{"compound": "amorphous In-Ga-Zn oxide (In:Ga:Zn = 5:1:3)", "system": "O atom (of a hydroxyl; neighbours In at 2.14 Å (which has 5 O), In at 2.20 Å (6 O), In at 2.60 Å (5 O); H at 1.000 Å; 1.0 Å from the defect) at an O vacancy holding two H (charge +2; as one H on metal and a hydroxyl; the missing O was bonded to 3 In and 1 Zn; nearest metals In at 2.1 Å, In at 2.1 Å, In at 2.6 Å, Zn at 2.7 Å and In at 3.6 Å)", "method": "DFT (r2SCAN)", "remark": "not checked against measurements; a learned potential made the glass; includes a lasting rearrangement of the glass; without the cell's charged background, about 0.2 eV higher per unit of positive charge; with the core hole its sign may differ", "O 1s binding energy shift in the initial-state approximation, relative to the O mean in the pristine film [eV]": 0.47, "change in the atom's initial-state O 1s binding energy on introducing the defect [eV]": 1.08}
{"compound": "Ni/Si-terminated NiSi(111) with adsorbed CH₃CH₂NHCH₃", "method": "rev-vdW-DF2", "d_min(N–Si), adsorbate N to surface Si [angstrom]": 1.98, "intra-adsorbate C–C bond length [angstrom]": 1.52, "d_max(C-N) within the adsorbate [angstrom]": 1.50}
{"compound": "HiPr-amd adsorbed on Co(0001)", "system": "HiPr-amd: N,N'-diisopropylacetamidine", "method": "optB88-vdW//rev-vdW-DF2", "remark": "the same calculation in rev-vdW-DF2 missed its lab check on binding energies", "harmonic ΔG_ads at 200 °C, 10 Pa [eV]": 0.04, "harmonic ΔG_ads at 300 °C, 10 Pa [eV]": 0.38, "harmonic ΔG_ads at 400 °C, 10 Pa [eV]": 0.72}
{"compound": "InGaZnO₄ in the amorphous phase", "system": "In atom (bonded to 5 O; 3.42 Å from the defect) at interstitial H (charge -1; as H on metal; nearest metals Zn at 1.7 Å, Ga at 1.8 Å, Zn at 2.7 Å, Ga at 2.9 Å and Zn at 3.0 Å)", "method": "DFT (r2SCAN)", "remark": "such values missed their lab check, which had only other elements; a learned potential made the glass; usually not the lowest form at this charge", "¹¹⁵In nuclear quadrupole coupling constant (C_Q) [MHz]": -160, "asymmetry ηQ of the quadrupole coupling tensor": 0.47}
{"compound": "amorphous SiO2 with 4.1 OH per nm²", "system": "reaction Mo(CO)6 → Mo(CO)5* + CO at a full inhibitor layer of butyltrihydroxysilane (bound by Si(nBu)(OH)3 + H* → SiC4H11O2* + H2O; 2.8 per nm²), 1.45 nm² cell, gas at 10 Pa", "method": "transition-state theory on optB88-vdW//r2SCAN+rVV10", "remark": "not checked against measurements; from a constrained structure, not a true saddle; one patch of a glass that a learned potential made; the slab has a lower form; with estimated vibrations", "log10[k(250 °C)/s⁻¹] for the adsorbed precursor state reacting": -5.7}
{"compound": "CHCCH(ads) → CHC(ads) + CH(ads) on Rh(211)", "method": "harmonic transition-state theory on RPBE//rev-vdW-DF2", "remark": "DFT didn't follow the whole path", "log₁₀ of the forward rate constant kf (s⁻¹) at 200 °C": 5.6, "log₁₀ of the forward rate constant kf (s⁻¹) at 300 °C": 6.9, "log₁₀ of the forward rate constant kf (s⁻¹) at 400 °C": 7.8, "log10 of the site-normalized backward rate constant in s⁻¹ at unit coverages, 300 °C": 1.4}
{"compound": "SiH3Cl adsorbed on bare Ru(0001)", "system": "coverage 0.99 per nm², reacted: split into SiCl (on Ru) and 3 × H (on Ru), 3 Si-H bonds opened", "method": "rev-vdW-DF2", "remark": "the same calculation in r2SCAN+rVV10 missed its lab check", "reactive chemisorption energy, gas-phase reference (negative = exothermic) [eV]": -3.76}
{"compound": "am-Al₂O₃ with a surface F concentration of 7.2 at./nm²", "system": "surface Al atom (bonded to F and 4 O, and to N of the adsorbate; 1.7 Å below the adsorbate-free surface's top heavy atom) beside intact adsorbed pyridine, at a coverage of 0.90/nm²", "method": "HSE06 ΔSCF on r2SCAN+rVV10 geometries", "remark": "its lab check passed, but had no case like this; one small patch, and a learned potential made the glass; the surface is metastable, as it has a lower form; its calibration, in a metal, may not carry over", "Al 2p3/2 BE (vs. E_vac of the adsorbate-free surface, one-point calibration to experiment) [eV]": 81.52}